DFT results

We ran r2SCAN on PuBrF2 (Cmcm) and found that its magnetic moment per atom is 1.2 μB/atom.
When Sr2TiVO6 (C2/m) is calculated with r2SCAN+U, the magnetic moment per atom is 0.0 μB/atom.
When Fe6Pd12Pt (R-3) is calculated with r2SCAN, the magnetic moment per atom is 1.2 μB/atom.
We ran r2SCAN+rVV10 on Rb4Ce3VS8 (R-3m) and found that its magnetic moment per atom is 0.3 μB/atom.
When monoclinic La<sub>8</sub>RuGe<sub>2</sub> (C2/m) is calculated with r2SCAN, the magnetic moment per atom is 0.0 μB/atom.
When tetragonal PdPt<sub>5</sub>Cu<sub>4</sub> (P4/mmm) is calculated with r2SCAN, the magnetic moment per atom is 0.0 μB/atom.
When monoclinic LiPuBr<sub>5</sub> (C2/c) is calculated with r2SCAN+rVV10, the magnetic moment per atom is 0.6 μB/atom.
We ran r2SCAN on Li6Np2O7 (P-1) and found that its magnetic moment per atom is 0.0 μB/atom.
When orthorhombic VCrNi<sub>6</sub> (Amm2) is calculated with r2SCAN, the magnetic moment per atom is 0.6 μB/atom.
We ran r2SCAN on Ba6Ag3N (P21/c) and found that its magnetic moment per atom is 0.0 μB/atom.
We ran r2SCAN+U on monoclinic Y<sub>2</sub>CoF<sub>8</sub> (C2/m) and found that its magnetic moment per atom is 0.3 μB/atom.
When trigonal Rb<sub>3</sub>CeU<sub>2</sub>O<sub>9</sub> (P3m1) is calculated with r2SCAN+U, the magnetic moment per atom is 0.1 μB/atom.
When hexagonal UAuSi (P-6m2) is calculated with r2SCAN, the magnetic moment per atom is 0.0 μB/atom.
When tetragonal Ba<sub>2</sub>Eu<sub>2</sub>Cu<sub>2</sub>Ti<sub>2</sub>O<sub>11</sub> (P4/mmm) is calculated with r2SCAN, the magnetic moment per atom is 0.0 μB/atom.
When rhombohedral Ti<sub>4</sub>Ni<sub>3</sub>Zn (R-3m) is calculated with r2SCAN, the magnetic moment per atom is 0.0 μB/atom.
When trigonal Ca<sub>4</sub>Cr<sub>7</sub>Al<sub>51</sub> (P-3m1) is calculated with r2SCAN, the magnetic moment per atom is 0.0 μB/atom.